DFT results

Compound	Symmetry	Case	Theory	Work function [eV]
NiRu	-	(101) thin film, slab thickness ca. 8 Å, Miller indices {111} in the underlying cubic lattice, Al substitution at the outermost Ni positions	PBE	4.73
MoNi	-	(001) thin film, ~11 Å thick ({001} of the parent tetragonal lattice), outermost Mo replaced by Nb	PBEsol	4.20
CHf2N3Zr2 (11-20) surface	R3m	film thickness 4.8 Å	PBEsol	3.40
Bi2GeSe2Te2 (10-11) surface	R-3m	film thickness 7.1 Å	PBEsol	4.83